DFT results

hybrid DFT (HSE06) predicts that LiBeN (P21/c) has a theoretical electronic band gap of 3.2 eV.

DFT (r2SCAN) predicts that tetragonal RbAgPd2O4 (I4/mmm) has a theoretical electronic band gap of 0.0 eV.

DFT (r2SCAN) gives Cr3SiN (Cmcm) a magnetic moment of 0.0 μB per atom.

DFT (r2SCAN) predicts that Cu3SiTe3 (R-3) has a theoretical electronic band gap of 0.8 eV.

HSEsol predicts that CsTlTiO3 (P4/nmm) has a theoretical electronic band gap of 3.0 eV.

r2SCAN+rVV10 predicts that Ba3Sb2Te6 (P-1) has a mass density of 5.31 g/cm³, a signed distance to the hull of all other phases (positive above) of 154 meV/atom and an E_coh of 3.54 eV/atom.

r2SCAN+U predicts that tetragonal Fe4F13 (P-4m2) has a theoretical electronic band gap of 3.6 eV.

DFT (r2SCAN) predicts that orthorhombic LiPrAl2 (Cmcm) (remark: 4f moments left out; the magnetic order is undecided) has a maximum magnetic moment on an individual atom of 0.06 Bohr magnetons, a Js of 0.02 T, an abs(P(EF)) of 13 % and a lowest energy among non-FM spin configurations, referenced to FM of 2.2 meV per magnetic atom.